When AgLaMgP2 (space group P3m1) (in the MgLaAuP2 lattice) is calculated with PET-OMAD-S (machine-learned potential), the lowest optical phonon frequency at Γ (imaginary shown as negative) is 94.75 1/cm.
We ran PBEsol on Cu2BeSiS4 (space group I-42m) ((100) plane strained biaxially by +1%) and found that its lowest optical phonon frequency at Γ (imaginary shown as negative) is 106.5 1/cm, its mean electronic dielectric constant ε_∞ is 7.505 and its long-wavelength refractive index n_∞ averaged over polarisation directions is 2.740.
We ran LDA on GaFe2MoN (space group P4/mmm) and found that its DOS within ~0.2 eV of E_F is 0.730 states/eV per atom, its spin polarization around the Fermi energy is -22.72 % and its largest on-site spin moment is 1.672 Bohr magnetons.
We ran r2SCAN on Al3Mo3NbTa2Ti3 (space group Cmm2) and found that its calculated band gap is 0.00 eV.
We ran r2SCAN+rVV10 on WCoP2 (space group P63/mmc) and found that its DOS within ~0.2 eV of E_F is 0.455 states/eV per atom.
When Pt3CoSi8 (space group Cmmm) is calculated with HSE06 (remark: without LO-TO splitting), the highest-frequency Γ mode without LO–TO splitting is 429 1/cm.
When NbMo4Si (space group Amm2) (+2% uniaxial strain along [001]) is calculated with r2SCAN, the calculated band gap is 0.00 eV.
We ran AM05 on ordered In0.5Al0.5P0.25Sb0.75 (space group R3m) ((0001) biaxial strain, ε_∥ = -3%, ε_⊥ = 0) and found that its DOS within ~0.2 eV of E_F is 0.056 states/eV per atom, its energy relative to the unstrained structure is 21.20 meV/atom and its half-trace of the in-plane stress tensor (compression negative) is -4.055 GPa.
Experimentally, Si0.5Ge0.5 (alloy, amorphous) has an optical gap of 1.43 eV (film, hydrogenated a-Si,Ge:H, about 50 at.% Ge, magnetron sputtered, Tauc plot). We ran PBEsol on ordered Si0.5Ge0.5 (space group Fmmm) (at 2 gigapascals) and found that its calculated band gap is 0.00 eV.
When ZnCuMo (space group P4mm) is calculated with PET-OMAD-S (machine-learned potential), the C44 is 83.27 GPa, the ν_VRH is 0.404, the longitudinal sound velocity v_l (polycrystalline) is 4.658 km/s, the transverse wave speed c_T in a polycrystalline solid is 1.866 km/s and the θ_D^el is 264.9 K.
We ran PBEsol on NbScLaNaO6 (space group R3) and found that its static dielectric constant ε_0 is 17.9.
When WMg2O5 (space group Cmcm) is calculated with HSE06, the calculated smallest direct gap is 4.269 eV.
We ran PBEsol on Al2Ga3BAs6 (space group P3m1) and found that its lowest optical phonon frequency at Γ (imaginary shown as negative) is 40.27 1/cm.
We ran SevenNet-0 (machine-learned potential) on Ni2FeS4 (space group C2/m) (in the FeNi2Se4 lattice) (remark: without LO-TO splitting) and found that its highest-frequency Γ mode without LO–TO splitting is 302 1/cm.
We ran PET-OMAD-S (machine-learned potential) on hexagonal SnNi3 ((0001) plane strained biaxially by -0.8%) and found that its energy relative to the unstrained structure is 1.552 meV/atom and its half-trace of the in-plane stress tensor (compression negative) is -2.599 GPa.
We ran r2SCAN on ordered Cd0.25Zn0.75WO4 (space group P2) ((100) plane strained biaxially by +2%) and found that its lowest optical phonon frequency at Γ (imaginary shown as negative) is 59.71 1/cm, its mean electronic dielectric constant ε_∞ is 4.719 and its long-wavelength refractive index n_∞ averaged over polarisation directions is 2.172.